{"compound": "amorphous InGaZnO4", "system": "O atom (bonded to 3 In and 1 Zn; 3.31 Å from the defect) at an O vacancy (charge +2; the missing O was bonded to 2 In and 1 Zn; nearest metals In at 1.9 Å, In at 2.3 Å, Zn at 2.4 Å, Ga at 3.4 Å and Ga at 3.5 Å)", "method": "HSE06 on r2SCAN geometries", "remark": "such values missed their lab check; a learned potential made the glass; includes a lasting rearrangement of the glass", "quadrupole coupling C_Q of ¹⁷O [MHz]": -0.90}